Computed values

When FeMnYO5 [No. 55] (transition: Curie) is calculated with r2SCAN+U fit to orders, the mean-field Curie temperature from energy mapping is 212 K, the paramagnetic Curie temperature θ_p by total-energy mapping of magnetic orders is -150 K, the magnon band width W_mag (fit to spin configurations) is 54 meV and the spin-wave stiffness constant from a fit to the energies of magnetic configurations is 102 meV Å².